Simulation summary

compound & case & method & remark & result \\
\hline
hydroxylated monoclinic HfO2(-111), with 2.3 terminal OH and 2.3 bridging OH per nm² & O atom (bonded to C, and to Hf of the surface) of intact adsorbed hexafluoroacetylacetone (enol), coverage 0.76 per nm² & r2SCAN ΔSCF on r2SCAN+rVV10 geometries & its lab check passed, but had no case like this; at best metastable, as a reacted form is lower; a bond of the surface opens & core-level O 1s binding energy (from the vacuum level of the adsorbate-free surface, calibrated to one measured line) 536.82 eV; core-level O 1s binding-energy shift (relative to the substrate's own line) 1.62 eV; initial-state part of the O 1s shift (relative to the substrate's own line) 0.84 eV; final-state (screening) part of the O 1s shift (relative to the substrate's own line) 0.78 eV \\
(101)-oriented α-cristobalite SiO₂ with a single-silanol surface concentration of 4.9 × 10¹⁴ cm⁻² & surface O atom (bonded to H and Si, and to Mo of the adsorbate; donating an H bond to O; 0.2 Å below the adsorbate-free surface's top heavy atom) beside the adsorbed product of the step O-MoCl4* + iPrOH → O-MoCl3(OiPr)* + HCl (earlier: MoCl5 binds at O-H and loses Cl as HCl), coverage 0.61 per nm² & HSE06 ΔSCF on r2SCAN+rVV10 geometries & its lab check passed, but had no case like this; the product may have lower forms & core-level O 1s binding energy (from the vacuum level of the adsorbate-free surface, calibrated to one measured line) 539.00 eV; core-level O 1s binding-energy shift (relative to the substrate's own line) 1.05 eV \\
amorphous Al2O3 with 7.2 OH per nm² & surface O atom (bonded to H, and to Si of the adsorbate; donating an H bond to O; 1.1 Å below the adsorbate-free surface's top heavy atom) beside reacted SiHCl3 (split into Cl2H2OSi (with OH from the slab, with no bond to the surface) and Cl (on Al)), coverage 0.90 per nm² & HSE06 ΔSCF on r2SCAN+rVV10 geometries & its lab check passed, but had no case like this; one small patch, and a learned potential made the glass; the surface is metastable, as it has a lower form; other products may be lower & core-level O 1s binding energy (from the vacuum level of the adsorbate-free surface, calibrated to one measured line) 537.64 eV; core-level O 1s binding-energy shift (relative to the substrate's own line) 1.65 eV \\